| Crystal | Space group | Theory | Result |
|---|---|---|---|
| Ca2RhPd | No. 123 | r2SCAN | worst-axis ρ0λ 16.5 ×10⁻¹⁶ Ω m² |
| Mo4ZnGeC2 | No. 187 | r2SCAN | Mo 4d orbital occupancy per atom 5.2; occupied Mo 4d band center relative to the Fermi level -3.50 eV; Zn 3d orbital occupancy per atom 9.9; occupied Zn 3d band center relative to the Fermi level -7.07 eV; Ge 4s orbital occupancy per atom 1.4; occupied Ge 4s band center relative to the Fermi level -9.36 eV |
| CoAsTe | No. 31 | r2SCAN | mean net atomic charge of Co from Bader analysis 0.15 e; mean net atomic charge of As from Bader analysis -0.15 e; mean net atomic charge of Te from Bader analysis 0.00 e |
| Ti6ZnBi | No. 200 | r2SCAN | Ti 3d orbital occupancy per atom 3.0; occupied Ti 3d band center relative to the Fermi level -1.25 eV; Zn 3d orbital occupancy per atom 9.9; occupied Zn 3d band center relative to the Fermi level -6.99 eV; Bi 6s orbital occupancy per atom 1.6; occupied Bi 6s band center relative to the Fermi level -12.29 eV |